Simulation summary

Task: estimate the PBEsol result for Ta3Co2Mo4 in No. 164.
Answer: calculated bandgap energy 0.0 eV

Q: What does DSH give for Mg2AgAlTe4 in No. 121 ((100) in-plane biaxial strain of -0.5%)?
A: The calculated bandgap energy is 3.0 eV.

Task: estimate the r2SCAN+SOC result for H-type lanthanum disilicate (uniaxial strain ∥ [010]: -1.5%).
Answer: calculated bandgap energy 5.4 eV

Task: estimate the PBEsol result for Rh4NiAg5 in No. 156.
Answer: calculated bandgap energy 0.0 eV

Q: What does HISS give for HgS (mercuric sulfide) in No. 160?
A: The calculated bandgap energy is 0.9 eV.
As measured, HgS (red HgS, P3121) has a band gap of 2.1 eV.

Q: What does PBEsol give for K4NiPdS4 in No. 12 (biaxially strained by -3.6% in the (001) plane, cell otherwise fixed)?
A: The calculated bandgap energy is 0.8 eV.

Q: What does PBEsol give for PbTaNbO6 in No. 1 (remark: doubtful: it relaxed to a cell whose proportions differ from the given one's by over 8%)?
A: The calculated bandgap energy is 2.5 eV.

Task: estimate the PBEsol0 result for Pb3Si3N8 in No. 174 ((0001) in-plane biaxial strain of +1.6%).
Answer: calculated bandgap energy 1.8 eV

Q: What does HSE06+D3(BJ) give for Hf2ZrSe4Te2 in No. 8 (pressure: 6 GPa)?
A: The calculated bandgap energy is 0.0 eV.

Q: What does HSEsol give for La2ScAlO6 in No. 187?
A: The calculated bandgap energy is 2.9 eV.

Q: What does HSE06 give for NaScSe2 in No. 194 (in the NaScS2 lattice)?
A: The calculated bandgap energy is 1.7 eV.

Q: What does HSE06 give for Sc3Au2Al2Zn2 in No. 8?
A: The calculated bandgap energy is 0.0 eV.

Task: estimate the TASK result for CaBi2SnO6 in No. 187.
Answer: calculated bandgap energy 1.8 eV

Q: What does HSE06+D3 give for SnGeS2Se2 in Cm (+2% biaxial strain in the (100) plane, other dimensions held)?
A: The calculated bandgap energy is 1.3 eV.

Q: What does LDA give for C4HN5 in P21/c (at 6 GPa)?
A: The calculated bandgap energy is 3.6 eV.

Task: estimate the MN15 result for Mg2SnSe4 in No. 227 ((001) in-plane biaxial strain of +0.8%).
Answer: calculated bandgap energy 2.0 eV